Simulation summary

hexagonal InN(11-20) surface (7.1-Å-thick slab) was studied in PET-OMat-S (machine-learned potential), where its surface formation energy equals 1.26 J/m2. Within LDA, Co3Si2(11-20) surface [P-6m2, #187] (3.8-Å-thick slab) (remark: doubtful: it includes the strain energy of another functional's geometry) is found to have a surface formation energy of 2.18 J/m2. Within WC, TaVNbWO8(010) surface [Imm2, #44] (10.2-Å-thick slab) (remark: doubtful: it includes the strain energy of another functional's geometry) is found to have a surface formation energy of 1.16 J/m2. Tl2CdGeTe4(100) surface [I-42m, #121] (8.3-Å-thick slab) was studied in PBEsol, where its surface formation energy equals 0.20 J/m2.